Calculated properties

Hf2TiTe6 in P-3m1
functional: r2SCAN-L
density of states N(E) averaged over approximately E_F ± 0.2 eV: 0.305 states/eV per atom

monoclinic In3Se2S2 in C2/m, -1.5% biaxial strain in the (001) plane
functional: DFT (LDA)
density of states N(E) averaged over approximately E_F ± 0.2 eV: 0.176 states/eV per atom
strain energy: 3.677 meV atom⁻¹
mean in-plane stress σ_∥ (positive = tensile): -1.765 GPa

Nb2SnSSe5 in P3m1
functional: rVV10
density of states N(E) averaged over approximately E_F ± 0.2 eV: 0.580 states/eV per atom
arithmetic mean of the Voigt and Reuss shear moduli: 22.87 GPa
aggregate Young's modulus Y (VRH): 57.67 GPa
C11: 115.4 GPa
C12: 29.09 GPa
C13: 15.70 GPa

tetragonal Nb2PtAu in P4/mmm
functional: DFT (PBEsol)
remark: doubtful
density of states N(E) averaged over approximately E_F ± 0.2 eV: 0.687 states/eV per atom
average band velocity magnitude at E_F: 4.530 10⁵ m/s

tetragonal BaIrGe in P4/nmm, -3% biaxial strain in the (001) plane
functional: DFT (r2SCAN)
density of states N(E) averaged over approximately E_F ± 0.2 eV: 0.601 states/eV per atom
strain energy: 20.65 meV atom⁻¹
mean in-plane stress σ_∥ (positive = tensile): -3.775 GPa

orthorhombic CoBiS in Pmn2_1, +1.5% biaxial strain in the (010) plane
functional: r2SCAN+SOC
density of states N(E) averaged over approximately E_F ± 0.2 eV: 0.261 states/eV per atom
strain energy: 4.637 meV atom⁻¹
mean in-plane stress σ_∥ (positive = tensile): 2.695 GPa

tetragonal Rh2Pd3 in I4/mmm
functional: DFT (LDA)
density of states N(E) averaged over approximately E_F ± 0.2 eV: 1.885 states/eV per atom

orthorhombic Ir5Si in Cmmm
functional: optB88-vdW
density of states N(E) averaged over approximately E_F ± 0.2 eV: 0.825 states/eV per atom

Fe4Ir in I4/m, +3% uniaxial strain along [110], other dimensions held
functional: DFT (r2SCAN)
density of states N(E) averaged over approximately E_F ± 0.2 eV: 0.492 states/eV per atom
near-E_F spin polarization: -27.78 %
largest local spin magnetic moment μ_spin: 2.995 Bohr magnetons
strain energy: 9.162 meV atom⁻¹
uniaxial stress (tension positive): 7.559 GPa

EuAgBi in P63mc
functional: hybrid DFT (HSE06)
density of states N(E) averaged over approximately E_F ± 0.2 eV: 0.022 states/eV per atom
near-E_F spin polarization: 91.46 %
largest local spin magnetic moment μ_spin: 6.995 Bohr magnetons

tetragonal ordered Ta0.5Nb1.5Se in P4mm, +1.5% biaxial strain in the (001) plane
functional: LDA (VWN)
density of states N(E) averaged over approximately E_F ± 0.2 eV: 0.592 states/eV per atom

MoNi2 in Fd-3m, on the lattice of NbNi2
functional: r2SCAN+rVV10
density of states N(E) averaged over approximately E_F ± 0.2 eV: 1.231 states/eV per atom
near-E_F spin polarization: -17.48 %
largest local spin magnetic moment μ_spin: 0.653 Bohr magnetons

NiSi2 in Fm-3m, -2.25% biaxial strain in the (110) plane
functional: HISS
density of states N(E) averaged over approximately E_F ± 0.2 eV: 0.208 states/eV per atom
average band velocity magnitude at E_F: 7.628 10⁵ m/s
strain energy: 8.639 meV atom⁻¹
mean in-plane stress σ_∥ (positive = tensile): -5.577 GPa

Ti3Cr2 in R-3m, on the lattice of Ti3Mo2
functional: DFT (LDA)
density of states N(E) averaged over approximately E_F ± 0.2 eV: 1.053 states/eV per atom

MgVPb in P4/nmm, at 4 GPa
functional: MS-PBEl
density of states N(E) averaged over approximately E_F ± 0.2 eV: 0.601 states/eV per atom

trigonal Hf4Al2CB in P-3m1
functional: optB86b-vdW
density of states N(E) averaged over approximately E_F ± 0.2 eV: 0.489 states/eV per atom